Computed values

| crystal | symmetry | system | theory | remark | result |
|---|---|---|---|---|---|
| Hf | P6$_{3}$/mmc | (10$\bar{1}$2) coherent twin boundary | DFT-r2SCAN | not checked against measurements | fault energy per unit area 455 mJ/m² |
| clean W(110) | - | bis(cyclopentadienyl)dimethylhafnium adsorbed on a full inhibitor layer of butanal (bound by butanal → C4H7O* + ½ H2; 4.0 per nm²), lateral cell area 1.48 nm², under 10 Pa of gas | transition-state theory on rev-vdW-DF2//r²SCAN+rVV10 | not checked against measurements; with estimated vibrations | log10 of the equilibrium site occupancy (fraction of sites) by the intact molecule at 250 °C, neglecting reactions -10.6 |
| the transition state of the gas-phase protolysis ZrF4 + N2H4 → Zr(NH2NH)F3 + HF | - | singlet path | ωB97X-D3(BJ) | - | imaginary frequency ν‡ (absolute value) 50 cm^-1; sum of Hirshfeld atomic charges Σq over the fragment from reactant 1 -0.20 e |
| gas-phase dissociative electron attachment e⁻ + Sn(OH)(OiPr) → Sn(OH) + OiPr⁻ | - | - | r²SCAN-D4//ωB97X-D3(BJ) | not checked against measurements | 0 K thermochemical threshold energy 1.80 eV |
| single Al interstitial in bond-switching amorphous SiO$_{2}$ of ordinary density | - | charge: +1, configurational average over supercells | RPA on r²SCAN's orbitals | not checked against measurements; the glass is a bond-switching model; a lower path may be missing; from 1 of 2 cells | correction to the r2SCAN barrier for migrating 10 Å from the lowest-energy site 0.26 eV |
| gaseous NBr2 | - | name: nitrogen dibromide | ωB97X-D3(BJ) | - | N–Br distance (center to ligand) 1.836 Å; angle subtended at N by two Br atoms 111 degrees |
| SnCl$_{2}$ + SiH$_{3}$ → SnCl + SiH$_{3}$Cl (abstraction, gas phase) | - | - | transition-state theory with Eckart tunneling on ωB97M-V//ωB97X-D3(BJ) | overstated, as the saddle lies below the reactants | base-10 logarithm of the limiting high-pressure rate constant k$_{∞}$ in cm³ molecule⁻¹ s⁻¹ at 100 °C -9.5; base-10 logarithm of the limiting high-pressure rate constant k$_{∞}$ in cm³ molecule⁻¹ s⁻¹ at 200 °C -10.0; base-10 logarithm of the limiting high-pressure rate constant k$_{∞}$ in cm³ molecule⁻¹ s⁻¹ at 300 °C -10.5; base-10 logarithm of the limiting high-pressure rate constant k$_{∞}$ in cm³ molecule⁻¹ s⁻¹ at 400 °C -10.9 |
| YPd | Cmcm | lattice constants a < c < b | DFT-PBEsol | - | a-axis length 3.675 Å; b-axis length 10.393 Å; unit-cell edge length c 4.521 Å |
| clean Cu(111) | - | F atom (bonded to Al, and to Cu of the surface; one of 2 alike) of intact adsorbed AlF3, adsorbate coverage of 1.14 per nm² | PBEsol ΔSCF on r²SCAN+rVV10 geometries | not checked against measurements | chemical shift of the fluorine 1s binding energy relative to fluorine bonded to aluminum in AlF$_{3}$ vapour, corrected by adding the work function of the adsorbate-free surface -4.03 eV |
| amorphous indium gallium zinc oxide with an atomic ratio of In:Ga:Zn = 2:1:1 | - | In atom (bonded to 5 O at 2.05 to 2.18 Å), defect-free quenched configuration #3 | DFT-r2SCAN | such values missed their lab check, which had only other elements; a learned potential made the glass | QCC C_Q for In-115 -242 MHz; EFG asymmetry parameter η 0.63 |
| hydroxylated (101) face of α-cristobalite SiO$_{2}$ with 4.9 OH nm⁻² present as single silanols | - | band of the bend of OH bonded to Si (the 2nd highest in wavenumber of 3 such; one mode per cell) at the reacting site after the step O-H* + Mo(NtBu)2(NMe2)2 → O-Mo(NtBu)2(NMe2)* + HNMe2, supercell cross-section 1.6 nm² | rev-vdW-DF2 | not checked against measurements; the product may have lower forms | IR band intensity per simulation cell (electric field along the surface normal) 0.2 km/mol |
| amorphous indium gallium zinc oxide with an atomic ratio of In:Ga:Zn = 1:3:2 | - | O atom (bonded to 2 Ga and 1 Zn; 3.26 Å from the defect) at an O vacancy holding one H (charge +1; as H on metal; the missing O was bonded to 2 Ga and 1 Zn; nearest metals Ga at 1.9 Å, Zn at 1.9 Å, Ga at 2.4 Å, Ga at 3.7 Å and Zn at 3.9 Å) | DFT-r2SCAN | not checked against measurements; a learned potential made the glass; without the cell's charged background, about 0.2 eV higher per unit of positive charge; with the core hole its sign may differ | initial-state ΔBE(O 1s) vs. the O mean in the defect-free film -0.08 eV; initial-state O 1s core-level binding energy shift relative to the same atom in the defect-free structure 0.17 eV |